At the optB88-vdW level, a Ga atom occupying a Zn lattice site (4-fold site) in monoclinic Ba2Zn3In2 (space group C2/m) (1 in every 12 substituted) shows a N(E) within ~0.4 eV of EF of 0.653 states/eV per atom.
At the r²SCAN level, Ag5Cu (space group P4/mmm) shows a heat of formation of 0.04 eV per atom.
According to r²SCAN, tetragonal Au5Ag4Ge (space group P4/mmm) has a N(E) within ~0.2 eV of EF of 0.301 states/eV per atom.
According to LDA, a neutral Zn antisite on the Hg site (site 1 of 2) in trigonal CdHgZnTe3 (space group P3m1) (36-atom supercell, referenced to the pure elements) (remark: doubtful: it includes the strain energy of another functional's geometry) has a ΔEf of -0.28 eV.